We ran HSE12 on the (101) surface of YHfNi (P4/nmm) (14.6 Å film) and found that its electronic density of states near the Fermi level (within about 0.2 eV) is 0.638 states/eV per atom. When CrMo2WN4 (P-6m2) is calculated with r²SCAN, the electronic density of states near the Fermi level (within about 0.2 eV) is 0.481 states/eV per atom. When Ir5Ti (Cmmm) is calculated with r2SCAN+SOC, the electronic density of states near the Fermi level (within about 0.2 eV) is 0.782 states/eV per atom. When the (001) facet of In4IrCa (Pmma) (14.9 Å film) is calculated with r²SCAN (remark: doubtful), the electronic density of states near the Fermi level (within about 0.2 eV) is 0.484 states/eV per atom. We ran HSE12s on the (100) facet of AlCu3Ni4 (I4/mmm) (5.4 Å film) and found that its electronic density of states near the Fermi level (within about 0.2 eV) is 0.409 states/eV per atom. We ran HSE06 on the (110) surface of RuNi3Al4 (P4/mmm) (10.4 Å film) and found that its electronic density of states near the Fermi level (within about 0.2 eV) is 0.256 states/eV per atom. We ran HSE06 on Ti6CSb2 (Fm-3m) and found that its electronic density of states near the Fermi level (within about 0.2 eV) is 0.710 states/eV per atom. We ran vdW-DF3-opt2 on the (11-20) facet of CaBa3 (P-6m2) (6.3 Å film) (remark: doubtful: a label or description may not fit the structure that was computed) and found that its electronic density of states near the Fermi level (within about 0.2 eV) is 1.787 states/eV per atom. When the (110) surface of IrRh3 (Pmmm) (8.8 Å film) is calculated with HSE06 (remark: doubtful), the electronic density of states near the Fermi level (within about 0.2 eV) is 0.901 states/eV per atom. When the (010) facet of PtSTe (P21/m) (13.6 Å film) is calculated with PBEsol, the electronic density of states near the Fermi level (within about 0.2 eV) is 0.373 states/eV per atom. When Al2Pd4YCa (P-6m2) is calculated with HSE06, the electronic density of states near the Fermi level (within about 0.2 eV) is 0.442 states/eV per atom. When a sheet of PdSnSe3 (P21/m) (1 layer) is calculated with r2SCAN+D3(BJ) (remark: doubtful: the k-mesh, or the interpolation on it, may be too coarse), the electronic density of states near the Fermi level (within about 0.2 eV) is 0.357 states/eV per atom.